DFT results

* ordered Sn0.6Ge0.4Se2 in P-3m1: HSEsol density of states within about 0.4 eV of the Fermi energy 0.182 states/eV per atom
* BaSr2RuSb2O6 in P3m1: HSE06 hybrid DFT density of states within about 0.4 eV of the Fermi energy 0.215 states/eV per atom
* Mo2Ru3Ni in P-6m2: DFT-LDA density of states within about 0.2 eV of the Fermi energy 1.163 states/eV per atom, maximum spin magnetic moment on a single atom 0.001 μB
* Ta2Fe3Co, (10-10) surface slab, film thickness ~12 Å, plane indexed on the ordered lattice: DFT (PBEsol) length of lattice vector a 4.685 Å, unit-cell parameter b 7.809 Å, ⟨dNN⟩ 2.435 Å, out-of-plane distance between the outermost atoms 10.88 Å